First-principles data

We ran r²SCAN on YCu2Ge2 (I4/mmm) and found that its G is 62 GPa and its modulus of elasticity is 156 GPa.
When BiInTe (P-3m1, #164) is calculated with HSE06 with spin-orbit coupling, the calculated Eg is 0.0 eV.